{"compound": "intermetallic Sc₂ZrZn₃", "space_group": "P4/mmm", "method": "r2SCAN meta-GGA", "remark": "metallic, and in good metals electrons carry most of the heat", "PBEsol Wiedemann-Franz electronic thermal conductivity κ_el at room temperature [W/(m K)]": 15, "bulk modulus divided by modulus of rigidity": 1.83, "longitudinal sound velocity v_L [km s⁻¹]": 5.28, "transverse sound velocity [km s⁻¹]": 2.97, "average sound velocity [km s⁻¹]": 3.30, "Debye temperature T_D [K]": 372, "lower limit of lattice thermal conductivity [W/(m K)]": 0.90}
{"compound": "CsCl-type AlIr", "method": "r2SCAN meta-GGA", "remark": "metallic, and in good metals electrons carry most of the heat", "electronic heat conductivity λ_e at room temperature by the Wiedemann–Franz–Lorenz law [W/(m K)]": 230, "bulk modulus divided by modulus of rigidity": 1.92, "longitudinal sound velocity v_L [km s⁻¹]": 5.61, "transverse sound velocity [km s⁻¹]": 3.11, "average sound velocity [km s⁻¹]": 3.46, "Debye temperature T_D [K]": 434, "lower limit of lattice thermal conductivity [W/(m K)]": 1.2}
{"compound": "Sc2MgO", "space_group": "R-3m", "method": "r2SCAN meta-GGA", "remark": "metallic, and in good metals electrons carry most of the heat", "electronic heat conductivity λ_e at room temperature by the Wiedemann–Franz–Lorenz law [W/(m K)]": 15, "bulk modulus divided by modulus of rigidity": 1.92, "longitudinal sound velocity v_L [km s⁻¹]": 6.62, "transverse sound velocity [km s⁻¹]": 3.67, "average sound velocity [km s⁻¹]": 4.09, "Debye temperature T_D [K]": 471, "lower limit of lattice thermal conductivity [W/(m K)]": 1.2}
{"compound": "SnNbS₂ (tin niobium sulfide)", "space_group": "P6₃/mmc", "method": "r2SCAN meta-GGA", "remark": "metallic, and in good metals electrons carry most of the heat", "electronic heat conductivity λ_e at room temperature by the Wiedemann–Franz–Lorenz law [W/(m K)]": 22, "bulk modulus divided by modulus of rigidity": 2.36, "longitudinal sound velocity v_L [km s⁻¹]": 4.70, "transverse sound velocity [km s⁻¹]": 2.45, "average sound velocity [km s⁻¹]": 2.74, "Debye temperature T_D [K]": 295, "lower limit of lattice thermal conductivity [W/(m K)]": 0.70}
{"compound": "Li₅Ni₃N₃ (lithium nickel nitride)", "space_group": "P6̄2m", "method": "r2SCAN meta-GGA", "remark": "metallic, and in good metals electrons carry most of the heat", "PBEsol Wiedemann-Franz electronic thermal conductivity κ_el at room temperature [W/(m K)]": 220, "bulk modulus divided by modulus of rigidity": 1.63, "longitudinal sound velocity v_L [km s⁻¹]": 6.70, "transverse sound velocity [km s⁻¹]": 3.89, "average sound velocity [km s⁻¹]": 4.32, "Debye temperature T_D [K]": 572, "lower limit of lattice thermal conductivity [W/(m K)]": 1.6}
{"compound": "NiCaGe₂Si", "space_group": "I4mm", "method": "r2SCAN meta-GGA", "remark": "metallic, and in good metals electrons carry most of the heat", "electronic heat conductivity λ_e at room temperature by the Wiedemann–Franz–Lorenz law [W/(m K)]": 40, "bulk modulus divided by modulus of rigidity": 2.13, "longitudinal sound velocity v_L [km s⁻¹]": 5.41, "transverse sound velocity [km s⁻¹]": 2.91, "average sound velocity [km s⁻¹]": 3.24, "Debye temperature T_D [K]": 373, "lower limit of lattice thermal conductivity [W/(m K)]": 0.93}
{"compound": "CaCu5-type Cu₅La", "space_group": "P6/mmm", "experiment": "Debye temperature = 258.9 K (Haucke compound, polycrystal, calorimetric, low-temperature calorimetry)", "method": "r2SCAN meta-GGA", "remark": "metallic, and in good metals electrons carry most of the heat", "electronic heat conductivity λ_e at room temperature by the Wiedemann–Franz–Lorenz law [W/(m K)]": 32, "bulk modulus divided by modulus of rigidity": 3.52, "longitudinal sound velocity v_L [km s⁻¹]": 4.28, "transverse sound velocity [km s⁻¹]": 1.95, "average sound velocity [km s⁻¹]": 2.19, "Debye temperature T_D [K]": 262, "lower limit of lattice thermal conductivity [W/(m K)]": 0.73}
{"compound": "RuPtP (ruthenium platinum phosphide)", "space_group": "F4̄3m", "method": "r2SCAN meta-GGA", "remark": "metallic, and in good metals electrons carry most of the heat", "electronic heat conductivity λ_e at room temperature by the Wiedemann–Franz–Lorenz law [W/(m K)]": 150, "bulk modulus divided by modulus of rigidity": 2.62, "longitudinal sound velocity v_L [km s⁻¹]": 5.54, "transverse sound velocity [km s⁻¹]": 2.78, "average sound velocity [km s⁻¹]": 3.12, "Debye temperature T_D [K]": 382, "lower limit of lattice thermal conductivity [W/(m K)]": 1.0}